Q: What does DFT (r2SCAN) give for ZrSc2Ca3As6 (space group C2/m, #12)?
A: The unscreened plasma energy of free electrons is 3.19 eV, the least unscreened plasma energy over polarisations is 2.49 eV, the lowest plasmon is 16.19 eV, the sunlight absorbed by an opaque piece is 59 %, the daylight through a 10 nm film is 43 % and the width of hyperbolic range is 0.00 eV.

Q: What does DFT (r2SCAN) give for TiDyGe (space group P4/nmm, #129)?
A: The unscreened plasma energy of free electrons is 2.81 eV, the least unscreened plasma energy over polarisations is 1.74 eV, the lowest plasmon is 15.71 eV, the sunlight absorbed by an opaque piece is 53 %, the daylight through a 10 nm film is 25 % and the width of hyperbolic range is 0.00 eV.